Relaxed structures from a DFT study of these cases:
- an O vacancy with added N near the interface of amorphous Al2O3 on monolayer WSe2
- an O vacancy near the interface of amorphous Al2O3 on monolayer WSe2

They can include metastable forms and reference structures, such as a clean host or a free molecule. Learned potentials proposed many of the starting structures, and made any amorphous part.

A periodic cell (Al64H8NO99Se32W16, charge -1), relaxed in HSE06+D3(BJ):
220
Lattice="13.1978 0 0 0 11.4296 0 0 0 19.3007" pbc="T T T"
Se 4.371 1.435 1.537
Se 7.698 1.436 1.537
Se 2.724 4.273 1.547
Se 6.04 4.28 1.544
Se 4.396 7.136 1.518
Se 7.7 7.136 1.527
Se 2.737 10.009 1.546
Se 6.04 9.999 1.513
Se 9.343 10.012 1.539
Se 1.098 1.409 1.608
Se 10.984 1.416 1.637
Se 9.327 4.279 1.591
Se 12.625 4.285 1.596
Se 1.081 7.152 1.552
Se 10.99 7.159 1.558
Se 12.633 10.028 1.565
W 2.754 0.475 3.22
W 6.034 0.482 3.166
W 9.305 0.464 3.224
W 1.093 3.331 3.235
W 4.384 3.335 3.198
W 7.676 3.326 3.214
W 2.755 6.187 3.181
W 6.041 6.194 3.186
W 9.341 6.194 3.201
W 12.629 6.2 3.217
W 4.402 9.039 3.177
W 7.687 9.05 3.178
W 1.089 9.061 3.201
W 10.983 9.058 3.21
W 12.648 0.468 3.262
W 10.973 3.345 3.25
Se 1.11 7.146 4.823
Se 4.397 7.141 4.835
Se 7.694 7.151 4.829
Se 2.767 9.985 4.843
Se 6.042 10.018 4.816
Se 1.113 1.427 4.891
Se 4.41 1.43 4.851
Se 7.647 1.42 4.861
Se 10.945 1.424 4.893
Se 2.753 4.298 4.866
Se 6.027 4.297 4.854
Se 9.307 4.298 4.876
Se 12.641 4.301 4.888
Se 10.977 7.154 4.869
Se 9.313 9.986 4.852
Se 12.635 9.979 4.877
O 6.179 8.291 6.993
H 1.614 10.661 7.035
H 1.161 7.406 7.095
H 6.526 7.405 7.183
Al 10.637 1.328 7.626
H 9.304 6.158 7.606
O 9.174 9.558 7.735
O 12.227 0.51 7.754
O 1.279 10.303 7.857
O 1.359 2.119 8.016
O 9.261 5.31 8.05
N 8.988 0.912 8.071
O 6.603 5.783 8.11
O 3.928 7.197 8.137
O 1.058 7.363 8.057
O 11.421 2.895 8.178
O 11.942 8.775 8.178
O 11.9 5.694 8.304
O 4.308 1.579 8.446
O 6.978 3.129 8.381
Al 5.289 8.847 8.363
O 6.326 10.612 8.411
Al 8.114 10.723 8.42
Al 12.95 1.995 8.533
O 4.192 4.396 8.528
O 3.918 9.987 8.641
Al 12.77 10.354 8.568
Al 12.57 7.191 8.711
Al 5.276 3.048 8.77
Al 7.739 4.75 8.846
Al 10.725 4.561 8.883
Al 5.127 6.136 8.866
Al 10.378 9.328 8.907
Al 2.599 1.756 9.116
Al 8.265 2.139 9.129
Al 2.497 7.098 9.054
Al 4.907 11.409 9.061
Al 2.252 10.005 9.415
O 9.283 3.518 9.6
O 11.32 10.685 9.716
O 5.749 7.832 9.753
O 2.053 5.62 9.896
O 9.941 8.1 10.032
O 0.541 9.864 10.012
O 2.57 0.235 10.056
Al 3.385 4.423 10.135
O 8.413 10.298 10.185
O 12.915 1.67 10.3
O 2.595 8.361 10.291
O 2.374 2.952 10.437
O 12.854 7.163 10.503
O 7.578 1.473 10.58
O 5.225 3.113 10.56
O 4.728 5.652 10.605
O 7.497 4.826 10.66
O 10.584 5.334 10.722
O 5.001 0.344 10.764
Al 11.738 0.446 10.98
Al 0.781 5.878 11.148
Al 8.602 8.786 11.174
Al 9.145 4.332 11.294
Al 10.833 7.173 11.343
O 13.161 4.318 11.371
Al 8.46 0.112 11.466
Al 0.817 2.64 11.545
Al 5.657 7.56 11.455
Al 13.023 9.323 11.511
Al 5.991 1.61 11.552
Al 5.877 4.555 11.557
Al 3.419 0.32 11.691
O 10.15 0.795 11.707
O 9.135 7.296 12.049
O 6.89 8.715 11.995
Al 2.718 8.145 12.064
O 11.431 8.816 12.058
O 10.336 3.314 12.216
O 12.675 10.964 12.194
Al 11.604 4.581 12.255
O 1.944 6.268 12.438
O 3.448 10.083 12.392
O 6.978 0.259 12.573
O 1.866 0.862 12.583
O 6.527 3.113 12.633
O 6.353 6.196 12.565
O 4.312 7.595 12.624
O 1.11 8.748 12.6
O 8.946 9.927 12.603
O 11.63 6.334 12.748
O 4.298 1.683 12.787
O 12.753 2 12.884
O 1.817 3.358 13.003
O 4.444 4.598 13.005
O 8.63 4.953 13.109
Al 8.007 6.613 13.111
Al 10.433 1.787 13.274
Al 10.588 9.783 13.32
Al 0.319 0.452 13.502
Al 7.271 9.484 13.602
Al 2.504 4.993 13.659
O 8.623 2.045 13.801
Al 4.934 6.273 13.764
Al 2.731 1.812 13.89
Al 5.135 3.046 13.895
Al 7.83 3.608 13.851
O 12.077 4.228 13.925
Al 3.842 10.151 14.081
O 10.724 11.367 14.108
Al 7.411 0.833 14.155
Al 0.334 3.291 14.168
Al 1.04 8.879 14.329
Al 11.694 6.929 14.382
O 7.787 7.853 14.36
O 10.804 8.51 14.575
O 5.49 9.774 14.578
O 0.391 10.466 14.736
O 3.292 0.262 14.844
O 6.466 4.154 14.842
O 3.46 6.028 14.777
O 2.757 8.923 14.846
O 7.821 10.706 14.822
O 6.066 1.655 14.934
O 1.003 1.764 14.923
O 3.635 3.024 14.938
O 1.254 4.709 14.927
O 10.883 2.189 14.994
O 0.093 7.551 14.999
Al 11.131 3.93 15.401
O 5.745 6.75 15.434
O 11.002 5.835 15.592
Al 10.597 0.543 15.794
O 9.342 4.049 15.989
Al 7.466 7.481 16.102
O 12.658 3.471 16.328
Al 4.277 6.261 16.297
Al 10.471 8.787 16.309
Al 5.696 10.013 16.347
O 8.883 1.069 16.427
Al 6.506 4.561 16.538
Al 3.154 0.347 16.604
O 12.217 0.459 16.587
Al 0.77 4.659 16.604
Al 2.948 8.808 16.65
O 9.854 10.357 16.621
Al 0.148 10.499 16.577
Al 8.161 10.784 16.561
Al 5.992 1.621 16.697
Al 0.324 1.81 16.705
Al 3.516 3.3 16.676
O 9.279 7.57 16.657
Al 9.55 5.794 16.75
Al 0.122 7.689 16.815
O 7.073 9.064 16.818
O 7.654 5.825 16.895
O 4.008 10.216 16.942
Al 8.858 2.69 17.037
O 4.718 4.63 16.965
O 12.083 8.941 17.011
O 1.273 9.064 17.016
O 6.511 0.01 17.08
O 1.473 0.362 17.11
O 4.243 1.709 17.15
O 1.879 3.395 17.241
O 7.042 2.97 17.25
O 3.627 7.424 17.322
O 0.384 6.122 17.427
O 10.083 2.726 18.275
O 10.378 5.377 18.251
H 11.298 5.652 18.255
H 11.774 2.211 18.367
H 10.285 3.675 18.44
O 12.759 2.082 18.465
H 13.073 2.867 18.93

A periodic cell (Al64H8O100Se32W16), relaxed in r2SCAN+rVV10:
220
Lattice="13.1978 0 0 0 11.4296 0 0 0 19.3007" pbc="T T T"
Se 0.478 0.835 1.635
Se 3.758 0.851 1.592
Se 7.068 0.863 1.6
Se 2.102 3.701 1.603
Se 5.416 3.699 1.602
Se 8.715 3.721 1.633
Se 3.758 6.548 1.57
Se 0.446 6.563 1.605
Se 7.069 6.555 1.583
Se 10.357 6.589 1.638
Se 2.108 9.42 1.587
Se 5.41 9.428 1.57
Se 8.718 9.435 1.585
Se 12.012 9.434 1.601
Se 10.371 0.869 1.654
Se 11.995 3.74 1.667
W 3.767 8.452 3.234
W 7.056 8.469 3.236
W 0.467 2.759 3.294
W 3.759 2.753 3.269
W 7.065 2.759 3.284
W 10.355 2.787 3.316
W 2.114 5.612 3.257
W 5.409 5.615 3.254
W 8.704 5.627 3.289
W 12.009 5.636 3.306
W 0.462 8.467 3.263
W 10.362 8.493 3.276
W 2.13 11.32 3.273
W 5.41 11.33 3.254
W 8.691 11.32 3.276
W 12.038 11.315 3.292
Se 0.493 0.849 4.938
Se 3.772 0.849 4.938
Se 7.041 0.848 4.942
Se 10.36 0.838 4.935
Se 2.122 3.718 4.947
Se 5.404 3.717 4.936
Se 0.478 6.567 4.942
Se 3.761 6.56 4.917
Se 7.04 6.585 4.927
Se 2.136 9.396 4.912
Se 5.402 9.413 4.905
Se 8.682 9.405 4.909
Se 12.024 9.414 4.949
Se 8.691 3.73 4.971
Se 12.023 3.73 4.977
Se 10.352 6.598 4.956
H 1.477 8.328 7.186
H 1.569 0.017 7.312
Al 10.452 0.411 7.482
H 9.583 6.276 7.503
O 12.185 0.614 7.706
O 7.209 8.967 7.69
O 9.767 10.203 7.694
H 7.532 8.049 7.762
O 1.376 10.652 7.835
O 1.389 2.099 7.892
O 8.917 1.016 8.044
O 9.521 5.436 7.966
O 4.328 7.56 8.05
O 1.402 7.778 7.98
O 6.958 6.112 8.158
O 7.125 3.327 8.296
O 11.741 3.33 8.291
O 12.117 6.08 8.283
O 12.166 9.023 8.315
Al 8.05 10.595 8.33
O 4.358 1.896 8.374
Al 5.504 9.144 8.428
O 6.357 11.054 8.359
Al 12.939 2.152 8.451
O 4.461 4.74 8.485
O 4.045 10.225 8.545
Al 5.422 3.293 8.691
Al 12.929 7.476 8.698
Al 12.936 10.629 8.685
Al 11.033 4.821 8.816
Al 8.003 4.915 8.818
Al 5.434 6.391 8.851
Al 4.9 0.297 9.017
Al 2.642 2.011 9.039
Al 2.839 7.396 8.969
Al 8.37 2.304 9.065
Al 10.62 9.52 9.094
Al 2.4 10.256 9.359
O 9.384 3.65 9.529
O 2.331 5.897 9.752
O 5.947 8.105 9.802
O 11.467 10.936 9.803
O 9.896 8.19 9.893
O 2.765 0.479 9.989
Al 3.616 4.667 10.11
O 0.749 10.076 10.069
O 8.504 10.391 10.066
O 13.165 1.715 10.214
O 2.892 8.648 10.232
O 2.5 3.217 10.354
O 7.73 1.603 10.506
O 5.345 3.35 10.5
O 0.094 7.416 10.472
O 7.66 4.974 10.648
O 10.719 5.481 10.629
O 4.971 5.925 10.6
O 5.123 0.577 10.729
Al 1.05 5.982 11.052
Al 8.626 8.896 11.127
Al 11.967 0.675 11.151
O 0.112 4.446 11.235
Al 9.303 4.42 11.227
Al 10.796 7.232 11.279
Al 8.609 0.22 11.408
Al 0.007 9.202 11.417
Al 6.19 1.773 11.492
Al 0.932 2.779 11.476
Al 5.795 7.674 11.467
Al 6.056 4.727 11.551
Al 3.547 0.566 11.667
O 10.251 0.923 11.668
O 11.513 8.813 11.806
O 9.157 7.391 11.966
Al 3.019 8.616 11.998
O 6.983 8.892 12.02
O 10.494 3.454 12.155
Al 11.788 4.693 12.174
O 12.668 10.814 12.296
O 2.103 6.18 12.403
O 3.633 10.321 12.403
O 7.126 0.42 12.518
O 1.908 0.978 12.533
O 9.132 10.051 12.489
O 12.596 1.83 12.641
O 6.654 3.243 12.602
O 6.496 6.337 12.602
O 4.441 7.778 12.626
O 1.343 8.828 12.57
O 11.721 6.431 12.671
O 4.342 1.859 12.781
O 1.843 3.436 13.033
O 4.577 4.74 12.987
O 8.794 5.069 13.117
Al 8.155 6.707 13.147
Al 10.889 9.977 13.111
Al 10.633 1.903 13.229
Al 0.359 0.491 13.483
Al 7.457 9.611 13.603
Al 2.692 5.094 13.663
O 8.782 2.182 13.788
Al 7.977 3.731 13.846
O 12.275 4.259 13.827
Al 5.067 6.448 13.774
Al 2.787 1.935 13.879
Al 5.243 3.176 13.878
O 10.848 0.066 14.071
Al 7.561 0.971 14.114
Al 4.005 10.348 14.125
Al 11.864 7.059 14.294
Al 1.232 8.967 14.303
Al 0.546 3.537 14.355
O 7.973 7.994 14.351
O 11.026 8.672 14.419
O 5.639 9.935 14.613
O 0.553 10.545 14.732
O 6.603 4.283 14.83
O 3.627 6.175 14.794
O 7.992 10.851 14.783
O 3.387 0.434 14.857
O 6.192 1.779 14.902
O 1.007 1.854 14.85
O 3.718 3.183 14.927
O 2.936 9.081 14.852
O 11.045 2.308 14.987
O 1.473 4.904 15.003
O 0.271 7.636 14.96
Al 11.277 4.05 15.328
O 5.914 6.927 15.431
O 11.174 5.936 15.488
Al 10.707 0.645 15.752
O 9.502 4.168 15.964
Al 7.636 7.615 16.092
O 12.874 3.61 16.239
Al 10.632 8.929 16.159
Al 4.457 6.416 16.311
O 9.029 1.192 16.428
Al 5.831 10.131 16.39
Al 6.685 4.687 16.532
Al 8.303 10.903 16.539
Al 3.283 0.508 16.629
O 12.315 0.528 16.567
O 9.477 7.689 16.563
O 9.993 10.465 16.561
Al 0.265 10.575 16.557
Al 6.148 1.752 16.677
Al 0.36 1.862 16.658
Al 3.689 3.47 16.685
Al 0.964 4.818 16.683
Al 9.733 5.915 16.69
Al 3.096 8.949 16.664
Al 0.257 7.804 16.782
O 7.245 9.199 16.816
O 7.834 5.957 16.877
O 12.223 9.066 16.921
Al 9.034 2.813 17.034
O 4.909 4.782 16.965
O 1.415 9.169 17.024
O 4.137 10.375 16.965
O 6.659 0.139 17.07
O 1.582 0.504 17.086
O 4.399 1.863 17.142
O 7.212 3.094 17.24
O 2.095 3.62 17.324
O 3.81 7.581 17.345
O 0.464 6.261 17.472
O 10.581 5.469 18.174
H 11.491 5.788 18.224
O 10.281 2.852 18.267
O 12.881 2.212 18.406
H 11.881 2.392 18.369
H 10.476 3.813 18.423
H 0.09 2.938 18.898
